Simulation summary

Q: What does PET-MAD-S 1.6 (machine-learned potential) give for Mg5Rh6Cu [Immm, no. 71]?
A: The bulk modulus B0 is 129 GPa.